At the r2SCAN+rVV10 level, Co2 Ge1 Te5 [No. 62] shows a calculated E_gap of 0.00 eV.